DFT results

cyclo[C(CHC)CHCHCHCH] adsorbed on Rh(111) precovered with 4.0 CO per nm², lateral cell area: 1.01 nm² by RPBE//rev-vdW-DF2 (remark: the same calculation in rev-vdW-DF2 missed its lab check on clean surfaces) => reaction energy of formation from gaseous CH4 and gaseous H2 8.72 eV, ΔE_ads relative to the clean surface (positive = weaker adsorption) 0.03 eV
CHCC adsorbed on Si-terminated CoSi2(111) with 16.1 × 10¹⁴ atoms/cm² of predeposited Si, lateral cell area: 1.12 nm² by optB88-vdW//rev-vdW-DF2 (remark: the same calculation in rev-vdW-DF2 missed its lab check on clean surfaces) => reaction energy of formation from gaseous CH4 and gaseous H2 5.71 eV, ΔE_ads relative to the clean surface (positive = weaker adsorption) 0.55 eV